ωB97M(2)//PBE0-D3(BJ) run on gas-phase reaction SiH2(NEt2)2 + NH3 → SiH(NH2)(NEt2)2 + H2 finished: ΔrH(298 K) = -57.0 kJ mol⁻¹